TiIrCoSi [F-43m], (110) surface, 4.2 Å film by DFT (LDA) (remark: not the ground state) -> density of states within about 0.2 eV of the Fermi level 0.946 states/eV per atom, largest spin moment on one atom 0.000 μB
MoSeTe [#58] by DFT (LDA) -> hole mass (harmonic mean over directions) 1.292 m_e